{"formula": "rearranged form of amorphous InGaZnO4 with OH, then modified (added HCl: 1.7 per nm²)", "case": "recoil ejection of GaCl from the surface, kick along the outward normal to the group GaCl as a whole, which has 3 Ga-O bonds to the surface and whose Ga lies 1.71 Å below the highest atom, 1.16 nm² cell at 0 K, one trajectory after a recoil of 9.045 eV, the departing fragment being the kicked atoms with any ligands that hung on them, less any that have broken away", "xc": "r²SCAN molecular dynamics", "remark": "may be off, as the trajectory didn't conserve energy well; a learned potential made the glass", "kinetic energy of the leaving fragment in the normal direction, t = 13.3 fs [eV]": 7.81, "kinetic energy of the leaving fragment in the normal direction, t = 26.8 fs [eV]": 5.72, "kinetic energy of the leaving fragment in the normal direction, t = 44.8 fs [eV]": 3.29, "kinetic energy of the leaving fragment in the normal direction, t = 68.8 fs [eV]": 1.82, "kinetic energy of the leaving fragment in the normal direction, t = 100.3 fs [eV]": 1.00, "kinetic energy of the leaving fragment in the normal direction, t = 139.3 fs [eV]": 0.83}
{"formula": "m-HfO2(-111) surface, modified from bare by replacing O with 2 Cl (5.3 nm⁻²)", "case": "recoil ejection of HfCl2 from the surface, Hf at z_top − 5.73 Å (z_top = highest atom), HfCl2 kicked as one unit along the outward normal with its shared ligands, bonded to the surface via 4 Hf-O and 2 Cl-Hf, A = 1.31 nm², T = 0 K, 19.99 eV recoil, single trajectory, fragment = kicked atoms + ligands that went with them − any that came off", "xc": "r²SCAN molecular dynamics", "remark": "may be off, as the trajectory didn't conserve energy well", "kinetic energy of the leaving fragment in the normal direction, t = 131.86 fs [eV]": 3.90, "kinetic energy of the leaving fragment in the normal direction, t = 165.13 fs [eV]": 2.68, "kinetic energy of the leaving fragment in the normal direction, t = 204.48 fs [eV]": 2.19, "kinetic energy of the leaving fragment in the normal direction, t = 243.48 fs [eV]": 2.21, "kinetic energy of the leaving fragment in the normal direction, t = 282.48 fs [eV]": 2.33, "kinetic energy of the leaving fragment in the normal direction, t = 321.48 fs [eV]": 2.14}
{"formula": "α-Al2O3(0001) fluorinated with 5.1 nm⁻² terminal F and 5.1 nm⁻² bridging F", "case": "recoil ejection of AlF from the surface, Al at z_top − 3.24 Å (z_top = highest atom), AlF kicked as one unit along the outward normal with its shared ligands, bonded to the surface via 5 Al-O and 2 F-Al, A = 1.37 nm², T = 0 K, 33.07 eV recoil, single trajectory, fragment = kicked atoms + ligands that went with them − any that came off", "xc": "r²SCAN molecular dynamics", "kinetic energy of the leaving fragment in the normal direction, t = 124.87 fs [eV]": 1.00, "kinetic energy of the leaving fragment in the normal direction, t = 152.17 fs [eV]": 0.47}
{"formula": "H-covered Si(111) (one H on each first-layer Si) after incorporating 5.2 HCl units per nm² of surface", "case": "recoil ejection of SiCl3 from the surface, kick along the outward normal to the group SiCl3 as a whole, which has 1 Si-Si bond to the surface and whose Si lies 1.72 Å below the highest atom, 1.15 nm² cell at 0 K, one trajectory after a recoil of 6.102 eV, the departing fragment being the kicked atoms with any ligands that hung on them, less any that have broken away", "xc": "r²SCAN molecular dynamics", "kinetic energy of the leaving fragment in the normal direction, t = 185.59 fs [eV]": 0.56}